Computed values

Calculations on the BCl(a) → B(a) + Cl(a) dissociation step on the Ru(0001) facet with rev-vdW-DF2 yield a d_TS(B-Cl), breaking bond of 2.20 Å, a transition-state imaginary-mode wavenumber with immobile slab atoms, sign dropped of 151 cm-1, a q_ads(TS), net Bader charge of -0.26 e and a ΔZPE‡ (forward) of -0.01 eV.